DFT results

Crystal  Space group  System  Functional  Remark  E_f [eV]
Sc₄InN₅  C2/m, No. 12  point defect Vac_Sc⁰ (site 2 of 2), 30-atom cell, from the pure elements  PET-OMat-S (machine-learned potential)  -  8.92
ScInN2  P2/m  neutral In vacancy (site 1 of 2), 24-atom cell, from the pure elements  GGA-PBE  doubtful: it includes the strain energy of another functional's geometry  4.19
CaLaSn  P63/mmc  neutral Ca vacancy, 36-atom cell, from the pure elements  PET-OMat-S (machine-learned potential)  -  0.97
Ti₂IrPdSi₄  Pm, No. 6  point defect Vac_Pd⁰, 32-atom cell, from the pure elements  r²SCAN  -  0.93
BiSb₃Te₄Se₂  -  point defect Vac_Sb⁰ (next to 3 Se and 3 Te) in a sheet, 20-atom cell, from the pure elements  GGA-PBE  doubtful  2.17
Sb₄SeTe₅  P1̄, No. 2  point defect Vac_Sb⁰ (next to 1 Se and 5 Te), 30-atom cell, from the pure elements  r2SCAN+rVV10  doubtful: it includes the strain energy of another functional's geometry  1.56
HgZn₃S₄  P4̄m2, No. 115  point defect Hg_Zn⁰ (site 1 of 2), under +1.2% of biaxial strain in the (001) plane (on the ordered crystal's own axes), 32-atom cell, from the pure elements  r2SCAN+SOC  doubtful: it includes the strain energy of another functional's geometry  1.66
gamma-Ge₃N₄  -  point defect Vac_N⁰, 28-atom cell, Ge-rich  PBE+D3  doubtful: it includes the strain energy of another functional's geometry  2.28